Computed values

crystal & space group & theory & remark & energy of mixing from La3CuO6 and Y3CuO6 in the P2/m structure [meV/atom] \\
\hline
LaY$_{2}$CuO$_{6}$ & Pm & hybrid DFT (HSE06) & doubtful: it includes the strain energy of another functional's geometry & 28.77 \\
La2YCuO6 & P2/m & DFT-PBEsol & doubtful: the cell and its end members may not have kept one structure & 35.41 \\